Within HSE06 hybrid DFT, the zirconium-hafnium pair (Zr_Al–Hf_Al) in alpha-alumina (#167) (charge +1, spin 1/2, about C3 symmetry, nucleus: O with 2 Al at 1.86 to 1.87 Å, 1 Hf at 2.13 Å and 1 Zr at 2.18 Å, 2.18 Å from the atom with the most spin, mean of 3 alike) is found to have an isotropic ¹⁷O hyperfine constant A_iso of -8.42 MHz, a ¹⁷O anisotropic HFCC A_aniso (A∥ = A_iso + 2A_aniso) of -5.17 MHz, a ¹⁷O quadrupole coupling constant of -2.89 MHz, an asymmetry of the EFG tensor of 0.66, a net unpaired spin inside the atomic Voronoi polyhedron of 0.052 electrons and a s-orbital spin population in the atom's PAW sphere of 0.001 electrons.

Within r2SCAN on HSE06 geometries, the nitrogen-nitrogen pair (N_O–N_O) in monoclinic zirconia (#14) (charge -1, spin 1/2, on the O site with 4 Zr at a mean 2.21 Å and the O site with 4 Zr at a mean 2.21 Å, about Ci symmetry, nucleus: O with 4 Zr at 2.15 to 2.26 Å, 2.73 Å from the atom with the most spin, mean of 2 alike) (remark: this charge is never the stable one; in a test radical the isotropic part was over 25% off the all-electron value) is found to have an isotropic ¹⁷O hyperfine constant A_iso of -1.07 MHz and a ¹⁷O anisotropic HFCC A_aniso (A∥ = A_iso + 2A_aniso) of -1.33 MHz.

Within HSE06 hybrid DFT, an iridium substitutional on zinc (Ir_Zn) in wurtzite zinc oxide (charge +2, spin 1/2, about Cs symmetry, nucleus: O with 4 Zn at 1.93 to 1.98 Å, 4.87 Å from the atom with the most spin, mean of 2 alike) (remark: sensitive to the k-mesh) is found to have an isotropic ¹⁷O hyperfine constant A_iso of -1.40 MHz, a ¹⁷O anisotropic HFCC A_aniso (A∥ = A_iso + 2A_aniso) of -0.49 MHz, a ¹⁷O quadrupole coupling constant of -0.46 MHz, an asymmetry of the EFG tensor of 0.28, a net unpaired spin inside the atomic Voronoi polyhedron of 0.002 electrons and a Np↑ − Np↓ in the atom's PAW sphere of 0.002 electrons.

A titanium substitutional on hafnium (Ti_Hf) in ferroelectric orthorhombic hafnium oxide (charge +1, spin 1/2, about C1 symmetry, nucleus: O with 3 Hf at 2.05 to 2.16 Å, 2.73 Å from the atom with the most spin) was studied in HSE06 hybrid DFT (remark: a lower, rearranged state exists; the electron may be partly the host's own), where its isotropic ¹⁷O hyperfine constant A_iso equals -5.50 MHz, its ¹⁷O anisotropic HFCC A_aniso (A∥ = A_iso + 2A_aniso) equals -6.10 MHz, its ¹⁷O quadrupole coupling constant equals 1.03 MHz, its asymmetry of the EFG tensor equals 0.70, its net unpaired spin inside the atomic Voronoi polyhedron equals 0.034 electrons and its s-orbital spin population in the atom's PAW sphere equals 0.001 electrons.

P on Si's site next to Ti on Hf's site in HfSiO4 (I41/amd) (charge -2, spin 1/2, about C1 symmetry, nucleus: O with 1 P at 1.57 Å, 1 Hf at 2.10 Å and 1 Ti at 2.55 Å, 2.55 Å from the atom with the most spin) was studied in HSE06 hybrid DFT, where its isotropic ¹⁷O hyperfine constant A_iso equals -5.77 MHz, its ¹⁷O anisotropic HFCC A_aniso (A∥ = A_iso + 2A_aniso) equals -0.76 MHz, its ¹⁷O quadrupole coupling constant equals -5.49 MHz, its asymmetry of the EFG tensor equals 0.41, its net unpaired spin inside the atomic Voronoi polyhedron equals 0.005 electrons and its s-orbital spin population in the atom's PAW sphere equals 0.001 electrons.

The iron-calcium pair (Fe_Ga–Ca_Ga) in beta-gallium oxide (#12) (charge -1, spin 5/2, on the Ga site with 6 O at a mean 2.00 Å and the Ga site with 6 O at a mean 2.00 Å, about C1 symmetry, nucleus: O with 2 Ga at 1.82 to 1.92 Å and 1 Fe at 1.98 Å, 1.98 Å from the atom with the most spin) was studied in HSE06 hybrid DFT, where its isotropic ¹⁷O hyperfine constant A_iso equals -13.4 MHz, its ¹⁷O anisotropic HFCC A_aniso (A∥ = A_iso + 2A_aniso) equals -2.59 MHz, its net unpaired spin inside the atomic Voronoi polyhedron equals 0.119 electrons, its s-orbital spin population in the atom's PAW sphere equals 0.008 electrons and its Np↑ − Np↓ in the atom's PAW sphere equals 0.094 electrons.

A cobalt substitutional on hafnium (Co_Hf) in HZO (#7) (polar orthorhombic phase, Hf and Zr in alternate (001) planes, charge -2, spin 3/2, about C1 symmetry, nucleus: O with 2 Zr at 2.08 to 2.20 Å, 1 Hf at 2.16 Å and 1 Co at 2.28 Å, 2.28 Å from the atom with the most spin) was studied in HSE06 hybrid DFT, where its isotropic ¹⁷O hyperfine constant A_iso equals -7.98 MHz, its ¹⁷O anisotropic HFCC A_aniso (A∥ = A_iso + 2A_aniso) equals -2.14 MHz, its ¹⁷O quadrupole coupling constant equals -1.58 MHz, its asymmetry of the EFG tensor equals 0.44, its net unpaired spin inside the atomic Voronoi polyhedron equals 0.026 electrons and its s-orbital spin population in the atom's PAW sphere equals 0.003 electrons.

An iridium substitutional on titanium (Ir_Ti) in tetragonal strontium titanate (#140) (charge 0, spin 1/2, about C1 symmetry, nucleus: O with 1 Ir at 1.96 Å, 1 Ti at 1.99 Å and 2 Sr at 2.67 Å, 1.96 Å from the atom with the most spin) was studied in DD-PBE0 on HSE06 geometries (remark: some of the distortion may be the host's own), where its isotropic ¹⁷O hyperfine constant A_iso equals -4.62 MHz, its ¹⁷O anisotropic HFCC A_aniso (A∥ = A_iso + 2A_aniso) equals -13.8 MHz, its ¹⁷O quadrupole coupling constant equals -5.09 MHz and its net unpaired spin inside the atomic Voronoi polyhedron equals 0.087 electrons.

Within DD-PBE0 on HSE06 geometries, the lithium-gallium pair (Li_i–Ga_Si) in α-quartz silica (#154) (charge +1, spin 1/2, about C1 symmetry, nucleus: O with 1 Si at 1.70 Å and 1 Ga at 1.93 Å, with the most spin) (remark: HSE06, which gave the structure, may spread the hole too far) is found to have an isotropic ¹⁷O hyperfine constant A_iso of -66.1 MHz, a ¹⁷O anisotropic HFCC A_aniso (A∥ = A_iso + 2A_aniso) of -137 MHz, a ¹⁷O quadrupole coupling constant of -14.8 MHz and a net unpaired spin inside the atomic Voronoi polyhedron of 0.916 electrons.

A tungsten substitutional on titanium (W_Ti) in rutile titanium dioxide (#136) (charge 0, spin 1, about Cs symmetry, nucleus: O with 1 W at 1.94 Å and 2 Ti at 1.96 to 2.06 Å, 2.06 Å from the atom with the most spin) was studied in PBEsol on HSE06 geometries, where its isotropic ¹⁷O hyperfine constant A_iso equals 2.13 MHz, its ¹⁷O anisotropic HFCC A_aniso (A∥ = A_iso + 2A_aniso) equals -1.10 MHz, its ¹⁷O quadrupole coupling constant equals 1.01 MHz and its net unpaired spin inside the atomic Voronoi polyhedron equals 0.012 electrons.

The zirconium-zirconium pair (Zr_Y–Zr_Y) in cubic yttrium oxide (#206) (charge -1, spin 1/2, on the Y site with 6 O at a mean 2.28 Å and the Y site with 6 O at a mean 2.28 Å, about C1 symmetry, nucleus: O with 1 Zr at 2.16 Å and 3 Y at 2.25 to 2.32 Å, 2.16 Å from the atom with the most spin) was studied in PBEsol on HSE06 geometries, where its isotropic ¹⁷O hyperfine constant A_iso equals -5.64 MHz, its ¹⁷O anisotropic HFCC A_aniso (A∥ = A_iso + 2A_aniso) equals -3.10 MHz, its ¹⁷O quadrupole coupling constant equals -0.73 MHz and its net unpaired spin inside the atomic Voronoi polyhedron equals 0.053 electrons.

A sulfur substitutional on oxygen (S_O) in alpha-quartz germanium dioxide (#152) (charge +1, spin 1/2, about C1 symmetry, nucleus: O with 2 Ge at 1.73 to 1.75 Å, 3.02 Å from the atom with the most spin) was studied in HSE06 hybrid DFT (remark: a lower, rearranged state exists), where its isotropic ¹⁷O hyperfine constant A_iso equals -4.82 MHz, its ¹⁷O anisotropic HFCC A_aniso (A∥ = A_iso + 2A_aniso) equals -5.34 MHz, its ¹⁷O quadrupole coupling constant equals -7.32 MHz, its asymmetry of the EFG tensor equals 0.53, its net unpaired spin inside the atomic Voronoi polyhedron equals 0.029 electrons and its s-orbital spin population in the atom's PAW sphere equals 0.001 electrons.

The oxygen-boron pair (O_C–B_C) in cubic diamond (carbon) (charge 0, spin 1/2, about Cs symmetry, nucleus: O with 2 C at 1.48 Å and 1 B at 1.58 Å, part of the defect, 2.1 Å from the atom with the most spin) was studied in r2SCAN on HSE06 geometries (remark: in a test radical the isotropic part was over 25% off the all-electron value), where its isotropic ¹⁷O hyperfine constant A_iso equals -171 MHz and its ¹⁷O anisotropic HFCC A_aniso (A∥ = A_iso + 2A_aniso) equals -13.2 MHz.

Within PBEsol on HSE06 geometries, the fluorine-aluminum pair (F_O–Al_Si) in disilicon dinitride oxide (#36) (charge -1, spin 1/2, about C1 symmetry, nucleus: O with 2 Si at 1.62 to 1.63 Å, 3.9 Å from the atom with the most spin) (remark: this charge is never the stable one) is found to have an isotropic ¹⁷O hyperfine constant A_iso of -11.0 MHz, a ¹⁷O anisotropic HFCC A_aniso (A∥ = A_iso + 2A_aniso) of -0.67 MHz, a ¹⁷O quadrupole coupling constant of -5.06 MHz and a net unpaired spin inside the atomic Voronoi polyhedron of 0.006 electrons.

The zinc-nitrogen pair (Zn_In–N_O) in cubic indium oxide (charge +2, spin 1, on the In site with 6 O at a mean 2.19 Å, about C1 symmetry, nucleus: O with 4 In at 2.15 to 2.24 Å, 2.98 Å from the atom with the most spin) was studied in PBEsol on HSE06 geometries, where its isotropic ¹⁷O hyperfine constant A_iso equals -4.31 MHz, its ¹⁷O anisotropic HFCC A_aniso (A∥ = A_iso + 2A_aniso) equals -1.92 MHz, its ¹⁷O quadrupole coupling constant equals -1.16 MHz and its net unpaired spin inside the atomic Voronoi polyhedron equals 0.031 electrons.

Within DD-PBE0 on HSE06 geometries, a technetium substitutional on tin (Tc_Sn) in rutile tin dioxide (#136) (charge +2, spin 1/2, about D2h symmetry, nucleus: O with 1 Tc at 1.93 Å and 2 Sn at 2.14 to 2.17 Å, 1.93 Å from the atom with the most spin, mean of 4 alike) is found to have an isotropic ¹⁷O hyperfine constant A_iso of 0.57 MHz, a ¹⁷O anisotropic HFCC A_aniso (A∥ = A_iso + 2A_aniso) of -6.65 MHz, a ¹⁷O quadrupole coupling constant of 2.99 MHz and a net unpaired spin inside the atomic Voronoi polyhedron of 0.026 electrons.

The lithium-gallium pair (Li_Zn–Ga_Zn) in IGZO (#10) (Ga and Zn ordered in rows, charge +1, spin 1/2, about C1 symmetry, nucleus: O with 2 Ga at 1.85 to 2.12 Å and 2 Zn at 2.05 to 2.06 Å, 2.62 Å from the atom with the most spin) was studied in PBEsol on HSE06 geometries, where its isotropic ¹⁷O hyperfine constant A_iso equals -1.51 MHz, its ¹⁷O anisotropic HFCC A_aniso (A∥ = A_iso + 2A_aniso) equals -13.5 MHz, its ¹⁷O quadrupole coupling constant equals -2.89 MHz and its net unpaired spin inside the atomic Voronoi polyhedron equals 0.080 electrons.

The vacancy-nitrogen pair (V_O–N_O) in zircon-type ZrSiO4 (charge 0, spin 1/2, about Cs symmetry, nucleus: O with 1 Si at 1.63 Å and 2 Zr at 2.13 to 2.26 Å, 1.63 Å from the atom with the most spin, mean of 2 alike) was studied in r2SCAN on HSE06 geometries (remark: this charge is never the stable one; in a test radical the isotropic part was over 25% off the all-electron value), where its isotropic ¹⁷O hyperfine constant A_iso equals -26.2 MHz and its ¹⁷O anisotropic HFCC A_aniso (A∥ = A_iso + 2A_aniso) equals -6.91 MHz.

The vacancy-sodium pair (V_Mg–Na_Mg) in rock salt magnesium oxide (charge +1, spin 2, about C2v symmetry, nucleus: O with 5 Mg at 2.06 to 2.09 Å, 3.04 Å from the atom with the most spin, mean of 2 alike) was studied in r2SCAN on HSE06 geometries (remark: in a test radical the isotropic part was over 25% off the all-electron value), where its isotropic ¹⁷O hyperfine constant A_iso equals -7.95 MHz and its ¹⁷O anisotropic HFCC A_aniso (A∥ = A_iso + 2A_aniso) equals -6.05 MHz.